Simulation summary

compound; symmetry; system; functional; volume [A^3/atom]
trigonal Zn2PCl; P3m1, #156; biaxial ε∥ = -1.2%, (0001) plane; DFT-LDA; 20.5